First-principles data

[DFT (r2SCAN)] Pb3MgS4 (space group R-3m, no. 166) (remark: doubtful: it includes the strain energy of another functional's geometry): formation energy per atom = -0.9 eV per atom